2H-AlN, diffusion of aluminum-site scandium via aluminum vacancies, path: the lowest for long-range travel within one plane, charge -3 by r2SCAN (remark: a rival form or path lies close; not checked against measurements) -> Em(ΔV/V0 = -1.5%, hydrostatic strain) 2.488 eV, Em(ΔV/V0 = +1.5%, hydrostatic strain) 2.520 eV, Em at -2% biaxial (001) in-plane strain 2.156 eV, Em at +2% biaxial (001) in-plane strain 2.826 eV, migration energy at -1% strain under uniaxial stress along [100], most favorable orientation 2.344 eV, migration energy at +1% strain under uniaxial stress along [100], most favorable orientation 2.519 eV